DFT results

Crystal & Case & Method & Remark & Quadrupole coupling C_Q of ⁶⁷Zn [MHz] & Field-gradient asymmetry η \\
\hline
amorphous InGaZnO4 & Zn atom (bonded to 5 O at 1.91 to 2.34 Å), defect-free, quenched sample 6 & DFT (r2SCAN) & such values missed their lab check; a learned potential made the glass & 28.9 & 0.53 \\